DFT results

Formula; Symmetry; Case; Method; Remark; Ionization energy [eV]; observed
monoclinic InGa3P4; Cm; (010)-oriented surface, 3.9 Å thick; GGA-PBEsol; -; 5.54; -
trigonal InGaP2; P3m1; (11-20)-oriented surface, 6.1 Å thick; GGA-PBEsol; -; 5.57; -
rhombohedral lithium bismuthate; R-3c; (11-20)-oriented surface, 10.8 Å thick; GGA-PBEsol; -; 7.34; -
trigonal MgCdS2; P3m1; (11-20)-oriented surface, 10.2 Å thick; HSE06@PBE; -; 6.88; -
ferroelectric LiNbO3; R3c; (11-20) surface, 5.1 Å film; HSE06@PBE; -; 7.52; -
rhombohedral AlBN2; R3m; (11-20)-oriented surface, 5.7 Å thick; GGA-PBEsol; doubtful: the cells may differ in a second way, such as a distortion that only some of them made, so their differences needn't come from the stated change; 5.34; -
monoclinic SnSSe; Pm; freestanding sheet, thickness of 2 layers; PBE+D3(BJ); doubtful; 5.90; -
4H-SnS2; P63mc; sheet, 1 layer; PBE+D3(BJ); -; 6.75; SnS2 (P-3m1): ionisation energy = 6.54 eV
BaCd2Sb2; -; film, in (10-11) orientation,, thickness: approx. 7 Å, indexing: ordered cell, substitution: Sr for outermost Ba; GGA-PBEsol; -; 4.17; -
β-TaNO; P21/c; (010) surface, 5.1 Å film; GGA-PBE; -; 3.32; -
aluminum arsenide; -; film, in (110) orientation,, thickness of about 8 Å, with substitution of the outermost As by N; r²SCAN; -; 4.87; -
HfSe2; P21/c; (001) surface, 6.6 Å film; r²SCAN; -; 6.43; -